Simulation summary

compound; system; functional; remark; log10 of the per-collision reaction probability at 100 °C in the high-pressure limit; log10 of the per-collision reaction probability at 200 °C in the high-pressure limit; log10 of the per-collision reaction probability at 300 °C in the high-pressure limit; log10 of the per-collision reaction probability at 400 °C in the high-pressure limit
gas-phase protolysis Cu(dmap)2 + HN(CH3)2 → Cu(N(CH3)2)(dmap) + Hdmap; Hdmap: 1-dimethylamino-2-propanol, dmap: 1-dimethylamino-2-propoxide; transition-state theory with Eckart tunneling on ωB97M-V//ωB97X-D3(BJ); this method missed its lab check on rates; -12.3; -10.9; -10.0; -9.4
gas-phase ligand exchange TaH3Cp2 + AlH3 → TaH4Cp + AlH2Cp; -; transition-state theory with Eckart tunneling on ωB97M-V//ωB97X-D3(BJ); "not checked against measurements; in ωB97M-V at 300 °C it's limited by the products' separation, so only an upper bound; part of the path wasn't followed, so the barrier may be higher"; -22.1; -16.7; -13.2; -10.7